gaseous IrCl3(NH2), name: amidotrichloroiridium by ωB97M-V//ωB97X-D3(BJ) (remark: a ground state's spin is unsure) → Ir 5d character of the added electron's orbital in the geometry-optimised anion 66 %, Cl 3p character of the added electron's orbital in the geometry-optimised anion 31 %, excess-electron orbital RMS radius (optimised anion) 1.8 Å
gaseous Ir(CO)4, name: tetracarbonyliridium by ωB97M-V//ωB97X-D3(BJ) → Ir 5d character of the added electron's orbital in the geometry-optimised anion 40 %, C 2p character of the added electron's orbital in the geometry-optimised anion 26 %, O 2p character of the added electron's orbital in the geometry-optimised anion 16 %, C 2s character of the added electron's orbital in the geometry-optimised anion 12 %, proportion of the additional electron's orbital in the relaxed negative ion not described by the free atoms' occupied shells 6 %, excess-electron orbital RMS radius (optimised anion) 1.9 Å
gaseous IrBr4, name: iridium tetrabromide by ωB97M-V//ωB97X-D3(BJ) → Ir 5d character of the added electron's orbital in the geometry-optimised anion 63 %, Br 4p character of the added electron's orbital in the geometry-optimised anion 36 %, excess-electron orbital RMS radius (optimised anion) 1.9 Å
gaseous IrCl3(OH), name: trichloro(hydroxo)iridium by ωB97M-V//ωB97X-D3(BJ) → Ir 5d character of the added electron's orbital in the geometry-optimised anion 66 %, Cl 3p character of the added electron's orbital in the geometry-optimised anion 29 %, excess-electron orbital RMS radius (optimised anion) 1.7 Å
gaseous IrMe2, name: dimethyliridium by ωB97M-V//ωB97X-D3(BJ) (remark: a ground state's spin is unsure) → Ir 5d character of the added electron's orbital in the geometry-optimised anion 80 %, Ir 6s character of the added electron's orbital in the geometry-optimised anion 15 %, excess-electron orbital RMS radius (optimised anion) 1.4 Å
gaseous Ir(SiH3)(CO), name: carbonyl(silyl)iridium by ωB97M-V//ωB97X-D3(BJ) → Ir 5d character of the added electron's orbital in the geometry-optimised anion 54 %, Ir 6s character of the added electron's orbital in the geometry-optimised anion 41 %, excess-electron orbital RMS radius (optimised anion) 1.5 Å
gaseous Ir(O)H2, name: dihydridooxoiridium by ωB97M-V//ωB97X-D3(BJ) → Ir 5d character of the added electron's orbital in the geometry-optimised anion 44 %, O 2p character of the added electron's orbital in the geometry-optimised anion 29 %, Ir 6s character of the added electron's orbital in the geometry-optimised anion 21 %, proportion of the additional electron's orbital in the relaxed negative ion not described by the free atoms' occupied shells 4 %, excess-electron orbital RMS radius (optimised anion) 1.5 Å
gaseous IrF2(NH2), name: amidodifluoroiridium by ωB97M-V//ωB97X-D3(BJ) → Ir 5d character of the added electron's orbital in the geometry-optimised anion 74 %, N 2p character of the added electron's orbital in the geometry-optimised anion 19 %, excess-electron orbital RMS radius (optimised anion) 1.4 Å
gaseous IrCl(PF3), name: chloro(trifluorophosphine)iridium by ωB97M-V//ωB97X-D3(BJ) → Ir 5d character of the added electron's orbital in the geometry-optimised anion 52 %, Ir 6s character of the added electron's orbital in the geometry-optimised anion 43 %, excess-electron orbital RMS radius (optimised anion) 1.5 Å
gaseous Ir(OMe)3, name: trimethoxoiridium by ωB97M-V//ωB97X-D3(BJ) → Ir 5d character of the added electron's orbital in the geometry-optimised anion 75 %, O 2p character of the added electron's orbital in the geometry-optimised anion 18 %, excess-electron orbital RMS radius (optimised anion) 1.4 Å
gaseous IrCl2(NH2), name: amidodichloroiridium by ωB97M-V//ωB97X-D3(BJ) → Ir 5d character of the added electron's orbital in the geometry-optimised anion 79 %, Cl 3p character of the added electron's orbital in the geometry-optimised anion 20 %, excess-electron orbital RMS radius (optimised anion) 1.6 Å